Computed values

* monoclinic GaAlO3 (space group C2/m), -0.8% uniaxial strain along [100]: PBEsol CBM effective mass 0.31 m₀